| Compound | Space group | System | Functional | Remark | Result | lab value |
|---|---|---|---|---|---|---|
| tungsten mononitride | P63/mmc, no. 194 | - | RPA@r²SCAN | - | energy relative to the Cm structure 148.0 meV/atom | - |
| MgAgCl3 | P-31m | +1.2% biaxial strain in the (11-20) plane | DFT (LDA) | - | energy relative to the unstrained cell 1.105 meV/atom; mean in-plane stress, positive in tension 0.713 GPa | - |
| TiCrSe2 | P-31m | - | DFT-r2SCAN | doubtful: it relaxed to a cell whose proportions differ from the given one's by over 8%; without LO-TO splitting | highest zone-center phonon frequency 246 cm⁻¹ | - |
| Sb4SSe3Te2 | R3m, no. 160 | - | DFT (LDA) | - | mean electron effective mass 0.20 electron masses | - |
| Pd2B | Pnnm, no. 58 | ε_[001] = +1%, uniaxial | DFT-PBEsol | without LO-TO splitting | highest zone-center phonon frequency 585 cm⁻¹ | - |
| CaZn7O8 | P3m1 | - | rigid-ion Morse (force field) | - | elastic constant C44 36.89 GPa; Poisson's ratio (Hill average) 0.397; longitudinal speed of sound in a polycrystal 5.716 km/s; transverse speed of sound in a polycrystal 2.359 km/s; elastic Debye temperature 344.1 K | - |
| MgNi2Al | P4/mmm, no. 123 | - | DFT-HSE06 | - | density of states within about 0.2 eV of the Fermi level 0.307 states/eV per atom; mean Fermi velocity 9.064 10⁵ m/s | - |
| In4Pb | C2/m, no. 12 | - | DFT (LDA) | - | volume 26 Å³ per atom | - |
| Sc6As3TeSe2 | C2/m, no. 12 | - | TM | - | density of states within about 0.4 eV of the Fermi level 0.424 states/eV per atom | - |
| NbWO4 | P-421m, no. 113 | - | DFT-PBEsol | - | elastic constant C33 392.9 GPa; elastic constant C44 110.6 GPa; Poisson's ratio (Hill average) 0.307; longitudinal speed of sound in a polycrystal 7.187 km/s; transverse speed of sound in a polycrystal 3.795 km/s; elastic Debye temperature 561.6 K | - |
| VMoS4 | Pm | - | LAK | doubtful: it includes the strain energy of another functional's geometry | formation energy -0.9 eV per atom | - |
| PdAu2Zn2 | R-3m, no. 166 | at 3 GPa | SevenNet-0 (machine-learned potential) | - | volume 16 Å³ per atom | - |
| enargite-type copper(I) tetrathiophosphate | - | biaxially strained by -1% in the (010) plane | DFT-r2SCAN | without LO-TO splitting | highest zone-center phonon frequency 504 cm⁻¹ | unstrained Cu3PS4 (Pmn21): highest zone-centre phonon = 539 cm⁻¹ (298 K, A' mode, IR and Raman) |
| PdZn3 | I4/mmm, no. 139 | - | optB86b-vdW | - | density of states within about 0.2 eV of the Fermi level 0.211 states/eV per atom; mean Fermi velocity 10.29 10⁵ m/s | - |
| NiAs-type PtSn | P63/mmc | -0.75% biaxial strain in the (0001) plane | HISS | - | calculated band gap 0.0 eV | unstrained PtSn (B8_1, P63/mmc): band gap = 0 eV (a metal, no gap) |
| TaTi3Ge2 | I4mm | - | DFT-PBEsol | - | lowest optical phonon at the zone centre (negative if imaginary) 105.9 cm⁻¹ | - |
| Ta3Mo2 | I4/mmm, no. 139 | - | r²SCAN+SOC | doubtful: it includes the strain energy of another functional's geometry | formation energy -0.2 eV per atom | - |
| ordered GaP0.5Sb0.5 | P3m1, no. 156 | ε_[1-100] = +0.5%, uniaxial | DFT-PBEsol | - | density of states within about 0.2 eV of the Fermi level 0.053 states/eV per atom; energy relative to the unstrained cell 0.181 meV/atom; uniaxial stress, positive in tension 0.475 GPa | - |
| ruthenium tetraphosphide | C2221, no. 20 | - | SevenNet-0 (machine-learned potential) | - | bulk modulus 140 GPa | - |
| Ni2AgIn | P4/mmm, no. 123 | - | DFT-HSE06 | - | elastic constant C33 168.5 GPa; elastic constant C44 88.45 GPa; Poisson's ratio (Hill average) 0.317; longitudinal speed of sound in a polycrystal 4.633 km/s; transverse speed of sound in a polycrystal 2.399 km/s; elastic Debye temperature 328.5 K | - |
| Sn3S2Se4 | P3m1, no. 156 | - | PBEsol+D3(BJ) | - | mean electron effective mass 0.35 electron masses | - |
| TlNaTeBr4Cl2 | C2 | - | HSE12 | - | transverse speed of sound in a polycrystal 1.016 km/s; elastic Debye temperature 102.6 K | - |
| CaPdRuSiGe | C2221, no. 20 | - | DFT-PBEsol | - | bulk modulus 121 GPa | - |
| MgAg2SnS4 | P-42m, no. 111 | - | DFT-r2SCAN | - | hole mass (harmonic mean over directions) 0.485 m_e | - |